{"compound": "Be3Cd3S5Te", "space_group": "P3m1, No. 156", "method": "PBEsol", "formation enthalpy [eV per atom]": -0.61}
{"compound": "AlAs2BGaInSb2", "space_group": "Pm, No. 6", "method": "HSE06", "formation enthalpy [eV per atom]": -0.08}
{"compound": "HfNb2TaC4", "space_group": "Pmm2", "method": "OFR2", "formation enthalpy [eV per atom]": -0.83}
{"compound": "PbSeSn2Te3Zn", "space_group": "Amm2, No. 38", "method": "PET-MAD-S 1.6 (machine-learned potential)", "formation enthalpy [eV per atom]": -0.38}
{"compound": "Ge2Te2SSe", "space_group": "Cm", "method": "r²SCAN+D3(BJ)", "formation enthalpy [eV per atom]": -0.15}
{"compound": "F3La3SSe2", "space_group": "R32, No. 155", "method": "r2SCAN", "formation enthalpy [eV per atom]": -3.35}
{"compound": "Au6GeRb2Si", "space_group": "R3m, No. 160", "method": "r²SCAN+SOC", "formation enthalpy [eV per atom]": -0.25}
{"compound": "CsGaH4", "space_group": "F-43m, No. 216", "method": "RPA@r²SCAN", "formation enthalpy [eV per atom]": -0.24}